Calculated properties

## Pd5SnSe2 (space group I4/mmm), -3% biaxial strain in the (001) plane
r²SCAN+D3(BJ) results
lowest optical phonon at the zone centre (negative if imaginary): 64.75 cm⁻¹

## Pb2SnSTe2 (space group P3m1), -0.8% biaxial strain in the (0001) plane
DFT-PBEsol results
lowest optical phonon at the zone centre (negative if imaginary): 41.25 cm⁻¹

## SnGe3S8 (space group P-4)
PET-MAD-S 1.6 (machine-learned potential) results
lowest optical phonon at the zone centre (negative if imaginary): 62.53 cm⁻¹
mean lattice thermal conductivity at 300 K: 4.212 W/(m K)
lattice thermal conductivity across the c axis at 300 K: 3.827 W/(m K)
lattice thermal conductivity along the c axis at 300 K: 4.983 W/(m K)
mean lattice thermal conductivity at 300 K with a single isotope of each element: 4.293 W/(m K)

## ordered Ba$_{0.5}$Ca$_{0.5}$F (space group R-3m, rhombohedral), ε_[11-20] = +0.8%, uniaxial
DFT-PBEsol results
lowest optical phonon at the zone centre (negative if imaginary): 105.7 cm⁻¹

## strontium zincate (SrZnO$_{2}$) (space group R-3m, rhombohedral), +1% (10-10) biaxial strain
DFT-r2SCAN results
lowest optical phonon at the zone centre (negative if imaginary): 117.2 cm⁻¹
mean electronic relative permittivity: 3.183
long-wavelength refractive index (mean over directions): 1.784

## CsRbLa2O4 (space group P-6m2)
DFT-r2SCAN results
lowest optical phonon at the zone centre (negative if imaginary): 35.26 cm⁻¹
mean electronic relative permittivity: 3.698
long-wavelength refractive index (mean over directions): 1.923
birefringence (extraordinary less ordinary index): -0.115

## ZnSbP (space group I2$_{1}$2$_{1}$2$_{1}$, orthorhombic)
DFT-r2SCAN results
lowest optical phonon at the zone centre (negative if imaginary): 70.74 cm⁻¹

## 2Ha-tantalum(IV) selenide, under uniaxial strain of +1.6% in the [1-100] direction, other dimensions fixed
rev-vdW-DF2 results
lowest optical phonon at the zone centre (negative if imaginary): 14.33 cm⁻¹